Computed values

hexagonal LaZrNi4Ga2 [P-6m2] / PET-OMat-S (machine-learned potential) / bulk modulus B0 104 GPa
L12 triiron aluminide / r²SCAN+rVV10 / net magnetic moment μ 1.79 μB/atom; vs experimental value: Fe3Al (Fm-3m): saturation moment per atom 1.3 μB
tetragonal copper cobalt tin selenide [I-42m], Bi substitutional on Sn, substitution level 1/4 / r²SCAN+rVV10 / substitution energy E_sub 0.94 eV
Nb2Cu, (001) film, about 9 Å thick, with Zr for the outermost Nb / LDA / vacuum work function 4.07 eV
RbCaSb [P4/nmm], (100) surface, 10.7 Å film / vdW-DF3-opt2 (remark: doubtful: it includes the strain energy of another functional's geometry) / E_surf 0.49 J/m²
In3Ga2N5 [Cm], S substituting for N (site 2 of 5), 1 in 15 / HSE06 (remark: doubtful: it includes the strain energy of another functional's geometry) / substitution energy E_sub 0.58 eV
rhombohedral V2NbTa2C5 [R-3m], neutral Nb antisite on the vanadium site, 40-atom cell, μi = μi(pure element) / r2SCAN / energy of formation -0.15 eV
Y5Ge3O [P63/mcm] / SOGGA / DOS within ~0.4 eV of EF 0.404 states/eV per atom
trigonal Ac2NOCl [P3m1], neutral vacancy on the Ac sublattice (next to 1 N and 3 O), 30-atom cell, μi = μi(pure element) / GAM (remark: doubtful: it includes the strain energy of another functional's geometry) / energy of formation 6.56 eV
M-type LuTaO4 [C2/c], Al substituting for Ta, 1 in 4 / PBEsol / net spin magnetization integrated over the cell 2 μ_B / largest atomic spin magnetic moment 0.436 μ_B
monoclinic Cs2Tl3I5 [C2/m] / HSE06 / lattice parameter a 18.62 Å / b 5.150 Å / length of lattice vector c 13.30 Å / calculated density 4.875 g/cm³ / mean nearest-neighbor separation 3.561 Å / ∠(a, c) of the conventional cell 126.0 deg
monoclinic InAl3GaBP6 [Cm] / PBEsol / E_form -0.30 eV per atom
(1 1 0) cubic VMnRuZn surface [F-43m], slab thickness = 8.3 Å / r2SCAN (remark: doubtful) / net magnetic moment μ 0.63 μB/atom
orthorhombic Mg2CdY3PtCu2 [Amm2] / PBEsol / reflectivity R(λ = 589 nm) 63.33 % / refractive index n (λ = 589 nm) 1.990 / absorption index k at 589 nm 3.573 / refractive index n (λ = 193 nm) 1.015 / absorption index k at 193 nm 1.846
Mn3Fe3PtNi [P4mm] / r2SCAN / atomic volume 13.4 Å^3/atom
Sr2Au5Al5 [Pmmm], Ag substituting for Au (next to 6 Al), 1 in 10 / r2SCAN / DOS within ~0.4 eV of EF 0.352 states/eV per atom
Y3Fe4Si4 [I-43m], neutral Xe interstitial, 33-atom cell / r2SCAN / largest host-atom relaxation distance 1.615 Å
(0 1 0) orthorhombic Na2AuCoO4 surface [Amm2], slab thickness = 7.2 Å / PBEsol+U (remark: not the ground state) / net magnetic moment μ 0.25 μB/atom
hexagonal GaAl2C [P63/mmc], Sn substitutional on Al, substitution level 1/36 / r²SCAN+D3(BJ) (remark: doubtful) / substitution energy E_sub 1.77 eV
(1 0 0) orthorhombic Zn3SSeTe surface [Imm2], slab thickness = 10.1 Å / HSEsol / electron affinity χ 3.53 eV
monoclinic Cs2Rb4Au6Sb3As [Pm] / AM05 / atomic volume 33.4 Å^3/atom
trigonal Mo2V2STe7 [P3m1], In substitutional on vanadium (6-fold site), substitution level 1/6 / rVV10 / DOS within ~0.4 eV of EF 0.529 states/eV per atom / degree of spin polarisation around EF 16.91 % / net spin magnetization integrated over the cell 6.324 μ_B / largest atomic spin magnetic moment 1.385 μ_B
tetragonal Hf2ZrNbN4 [I-4m2] / PBEsol / bulk modulus B0 290 GPa
BeAg2SiSe4 [I-4] / r2SCAN (remark: doubtful) / harmonic mean of the directional hole effective masses 0.475 m_e
(10-10) trigonal CoCuSn2 surface [P-3m1], slab thickness = 6.9 Å / r2SCAN / E_surf 1.12 J/m²
tetragonal Pt4Ag5 [I4/mmm], neutral Pt antisite on the Ag site (next to 6 Ag and 6 Pt), 27-atom simulation cell, Ag-rich chemical potentials / HSE06 (remark: doubtful: it includes the strain energy of another functional's geometry) / energy of formation 0.15 eV
monoclinic CaPbSn2TeS3 [C2/m] / r2SCAN / calculated density 5.373 g/cm³ / mean nearest-neighbor separation 2.991 Å / lattice parameter a 14.74 Å / b 8.543 Å / length of lattice vector c 8.514 Å / ∠(a, c) of the conventional cell 125.2 deg
monoclinic TaNb2MoGe8 [Pm] / HSE06 / DOS within ~0.4 eV of EF 0.364 states/eV per atom
triclinic Cu2CdSiS2Se2 [P1] / PBEsol (remark: doubtful: it relaxed to a cell whose proportions differ from the given one's by over 8%) / harmonic mean of the directional hole effective masses 0.317 m_e
CoNi2Cu3Al6 [Cmmm], Au substituting for Ni, 1 in 4 / HSE12s / DOS within ~0.4 eV of EF 0.160 states/eV per atom / degree of spin polarisation around EF -16.04 %
triclinic ordered Mg0.5Hg0.5Se [P1], Zn substitutional on Hg (site 1 of 2), substitution level 1/8 / BLYP (remark: doubtful: it includes the strain energy of another functional's geometry) / substitution energy E_sub -0.86 eV
(1 1 0) tetragonal AgSn4Se5 surface [I4/m], slab thickness = 6.5 Å / r2SCAN / DOS within ~0.2 eV of EF 0.372 states/eV per atom